Computed values

Ruthenium replacing gallium ($\mathrm{Ru_{Ga}}$) in luzonite Ga$_3$AlAs$_4$ in P$\bar{4}$3m (atomically ordered alloy, each species in equilibrium with its pure elemental phase) was studied in r2SCAN with HSE06 band edges (remark: not checked against measurements), where its E$_{form}$ (E$_F$ at midgap) equals 2.39 eV and its thermodynamically stable charge state at E$_F$ = E$_{VBM}$ + E$_g$/2 equals 0.00 e.